DFT results

Within DFT (PBEsol), a neutral vacancy on the selenium sublattice (V_{Se}) (site 1 of 3) in monoclinic Cd₃ZnSSe₃ [Pm] (32-atom cell, from the pure elements) is found to have a formation energy of 2.15 eV.
Within SevenNet-0 (machine-learned potential), Sc4Pt2AgZn [R-3m] is found to have a bulk modulus of 103 GPa.
tetragonal Pt₅Sn₂ [P4/mmm] was studied in r²SCAN+D3(BJ)-ATM+SOC, where its formation energy equals -0.35 eV/atom.
Within hybrid DFT (HSE06), tetragonal silver cadmium iodide [I4̄2m] is found to have a calculated band gap of 2.97 eV.
Within MACE-MPA-0 (machine-learned potential), tetragonal MnCo₄Al₅ [P4/mmm] is found to have a shear modulus (Hill average) of 100.5 GPa, a Young's modulus (Hill average) of 248.7 GPa, an elastic constant C11 of 277.9 GPa, an elastic constant C12 of 106.9 GPa, an elastic constant C13 of 115.7 GPa and an elastic constant C33 of 200.1 GPa.
A neutral interstitial hydrogen atom (Hᵢ) in hexagonal Mg₂FeGa₃ [P6₃/mmc] (36-atom cell) was studied in hybrid DFT (HSE06), where its density of states within about 0.4 eV of the Fermi level equals 0.223 states/eV per atom, its spin polarisation near the Fermi level equals -7.70 %, its net spin moment of the cell equals 13.2 μB and its largest spin moment on one atom equals 2.727 μB.
Substitutional tantalum on the tungsten site (Ta_{W}) in cubic tungsten dinitride [Fd3̄m] (1 in 8) was studied in r²SCAN+D3(BJ)-ATM, where its calculated widest gap near the Fermi level equals 1.167 eV and its calculated gap between filled and empty levels equals 0.000 eV.
monoclinic Pd₅Se₂ [C2/c] was studied in optB88-vdW (remark: doubtful: it includes the strain energy of another functional's geometry), where its formation energy equals -0.07 eV/atom.
Within DFT (r2SCAN), Cl substituting for Ge in cubic antiperovskite Ca3GeO [Pm-3m] (1 in 8) (remark: doubtful: the k-mesh, or the interpolation on it, may be too coarse) is found to have a substitution energy of 1.12 eV.
SrMgCuF8 [Cm] was studied in DFT (PBEsol), where its largest spin moment on one atom equals 0.548 μB and its median energy of the optical transitions equals 1.374 eV.
Within DFT (r2SCAN), the (100) orthorhombic CdHg₂S₃ surface [Cmc2₁] (6.2 Å film) is found to have an ionization energy of 6.13 eV.
the (110) tetragonal MoIr surface [P4/mmm] (9.7 Å film) was studied in DFT (r2SCAN), where its work function equals 4.62 eV.
the (100) tetragonal strontium trisulfide surface [P4̄2₁m] (13.3 Å film) was studied in DFT (PBEsol), where its ionization energy equals 5.30 eV.
the (010) orthorhombic Mg₅Rh₆Bi surface [Cmmm] (13.2 Å film) was studied in r²SCAN+SOC (remark: doubtful: it includes the strain energy of another functional's geometry), where its surface energy equals 1.79 J/m2.
the (110) cubic SnPo surface [F4̄3m] (5.1 Å film) was studied in DFT (PBEsol), where its ionization energy equals 4.66 eV.
Within DFT (r2SCAN), a (101̄1)-oriented film of CoPt₄ (about 7 Å thick ({733} on the underlying cubic axes), with Ni for the outermost Pt) is found to have a net magnetic moment of 0.69 μB/atom.